First-principles data

Cs2TlMnCl6, (110)-oriented slab, ~8 Å thick, indexed on the ordered crystal's axes, outermost Cl replaced by Br; PBEsol+DMFT; largest long-lived d-shell local moment in the paramagnetic state: 4.115 μ_B; max. instantaneous d moment: 4.210 μ_B
Al3P2Sb in P-4m2, tetragonal, silicon atom occupying a phosphorus lattice site (site 1 of 2), 1-in-16 replacement; PBEsol; theoretical maximum bandgap in the neighbourhood of the Fermi energy: 0.438 eV; theoretical energy separation between the highest filled and lowest empty states: 0.000 eV
CaHfO3(0001) surface in R-3, rhombohedral, thickness t = 10.1 Å; HSE06; theoretical min. direct gap: 4.621 eV
LaCuO3 in P21/c, neutral La vacancy, 40-atom cell; PBEsol; total spin magnetic moment of the cell: 3 μ_B; highest spin magnetic moment among all atomic sites: 0.423 μ_B
Cs4RhO4 in I4/m, tetragonal, fluorine atom occupying an oxygen lattice site, 1-in-16 replacement; r2SCAN (remark: not the ground state); substitution energy: -2.20 eV
ordered Zr0.5Ti0.5Ge2O6 in C2, monoclinic, neutral native titanium interstitial, supercell size: 36 atoms; MVS; total spin magnetic moment of the cell: 0.000 μ_B; highest spin magnetic moment among all atomic sites: 0.870 μ_B
Y2PtAs2, (11-20)-oriented slab, ~8 Å thick, indexed on the ordered crystal's axes, outermost Pt replaced by Ni; HISS; theoretical min. direct gap: 0.486 eV
Ni3AgC in Pm-3m; optPBE-vdW; V/N: 11.4 Å³ per atom
dittmarite-type KH2MnPO5(100) surface, thickness t = 8.5 Å; mTASK (remark: not the ground state); highest spin magnetic moment among all atomic sites: 4.696 μ_B
LaYRhCu(110) surface in F-43m, cubic, thickness t = 4.9 Å; r2SCAN; γ_surf: 0.78 J/m2
HfMn8Al3 in P3m1, trigonal, indium atom occupying an aluminum lattice site (next to 3 Al, 1 Hf and 12 Mn), 1-in-9 replacement; r2SCAN (remark: doubtful: the cells may be in different spin or electronic states, so their differences needn't come from the stated change); substitution energy: 3.67 eV
Hf2V2C3N in C2/m, monoclinic; HSE06; V/N: 10.4 Å³ per atom